First-principles data

With r2SCAN+rVV10, we obtain for a shorted capacitor of polar (Pca21) ZrO2 (111) between W(111) electrodes (6 cation planes thick, bcc W strained to fit the film, abrupt single-domain model, polarization counted from cubic fluorite, planes counted from the interface that the polarization points away from) (remark: not checked against measurements; the electrode is strained by up to 7.2%) a mean cation Bader charge in cation plane 1 of 2.53 e, a mean cation Bader charge in cation plane 2 of 2.68 e, a mean cation Bader charge in cation plane 3 of 2.68 e, a mean cation Bader charge in cation plane 4 of 2.68 e, a mean cation Bader charge in cation plane 5 of 2.68 e and a mean cation Bader charge in cation plane 6 of 2.47 e.
With r2SCAN+rVV10, we obtain for a shorted capacitor of polar (Pca21) HfO2 (001) between Ni-ended NiSi2(001) electrodes (8 cation planes thick, fluorite-type NiSi2 strained to fit the film, abrupt single-domain model, polarization counted from cubic fluorite, planes counted from the interface that the polarization points away from) (remark: not checked against measurements; the electrode is strained by up to 6.7%) a mean cation Bader charge in cation plane 1 of 2.60 e, a mean cation Bader charge in cation plane 2 of 2.66 e, a mean cation Bader charge in cation plane 3 of 2.65 e, a mean cation Bader charge in cation plane 4 of 2.66 e, a mean cation Bader charge in cation plane 5 of 2.66 e and a mean cation Bader charge in cation plane 6 of 2.66 e.
Calculations on the short-circuited Ti/wz-Al0.67Sc0.33N/Ti heterostructure with all layers (0001)-oriented (8 cation planes thick, ordered alloy with zigzag chains of the rarer cation, hcp Ti strained to fit the film, single domain, planes counted from the interface that the polarization points away from) with r2SCAN+rVV10 (remark: not checked against measurements; an electrode reconstructed; an interface reacted) yield a mean cation Bader charge in cation plane 1 of 0.59 e, a mean cation Bader charge in cation plane 2 of 2.22 e, a mean cation Bader charge in cation plane 3 of 2.22 e, a mean cation Bader charge in cation plane 4 of 2.22 e, a mean cation Bader charge in cation plane 5 of 2.23 e and a mean cation Bader charge in cation plane 6 of 2.23 e.
Calculations on a shorted capacitor of polar (Pca21) Hf0.5Zr0.5O2 (111) between Ir(111) electrodes (6 cation planes thick, ordered alloy, fcc Ir strained to fit the film, abrupt single-domain model, polarization counted from cubic fluorite, planes counted from the interface that the polarization points away from) with r2SCAN+rVV10 (remark: not checked against measurements) yield a mean cation Bader charge in cation plane 1 of 2.60 e, a mean cation Bader charge in cation plane 2 of 2.67 e, a mean cation Bader charge in cation plane 3 of 2.67 e, a mean cation Bader charge in cation plane 4 of 2.67 e, a mean cation Bader charge in cation plane 5 of 2.67 e and a mean cation Bader charge in cation plane 6 of 2.55 e.